Q: What does PBE0-D3(BJ) give for gaseous NiF2?
A: The distance from the central Ni to the ligand F atom is 1.698 Å, the q(Ni) of the central atom, IAO is 1.33 e and the net Bader charge on the Ni center is 1.31 e.

Task: estimate the ωB97X-D3(BJ) result for gaseous NiF(acac)⁻ (doublet, anion of: (acetylacetonato)fluoronickel).
Answer: distance between Ni and F 1.870 Å, center-to-ligand Ni-O separation 2.009 Å, θ_min(F–Ni–O) 134 deg, largest angle subtended at Ni by F and O 135 deg and angle between two Ni–O bonds 91 deg